First-principles data

Within r2SCAN, a (010)-oriented Al₂FeMn surface [Pmmm] (terminated by a half-occupied layer of Al, with MnFe beneath) is found to have an isotropic part of the surface stress tensor (positive for tension) of 1.9 N/m.